ωB97X-V gives the transition structure for formation of MoHI3 and SiHCl2I via gas-phase ligand exchange of MoI4 with SiH2Cl2 (on the triplet surface) a breaking Mo–I bond length of 2.86 Å, a Mo–I Mayer BO (bond being broken) of 0.69, a breaking Si–H bond length of 1.61 Å, a Si–H Mayer BO (bond being broken) of 0.52, a forming Mo–H bond length of 1.83 Å and a MBO of the forming Mo–H bond of 0.38.
ωB97X-D3(BJ) gives the gas-phase proton-transfer ligand exchange between MoO2I2 and CH3CH(CH3)OH forming MoO2(CH3CH(CH3)O)I + HI a Mo–I bond distance (reacting bond, first reactant) of 2.57 Å, a Mayer bond order in reactant 1 of the Mo–I bond involved in the reaction of 1.12, a Mo partial charge in the first reactant (Hirshfeld scheme) of 0.75 e, a length of the hydrogen–oxygen bond that reacts in the second reactant of 0.96 Å and a H–O Mayer bond order in the second reactant (reacting bond) of 0.98.